We ran r2SCAN+rVV10 on C4H4N6O7 [P-1] and found that its energy above hull (E_hull) is 731 meV per atom, its cohesive energy Ec is 4.34 eV/atom and its density is 1.84 g/cc.